{"compound": "triclinic Ag₂PoAt", "space_group": "P1̄", "method": "r2SCAN+rVV10", "Fermi-level density of states [per eV per atom]": 0.057}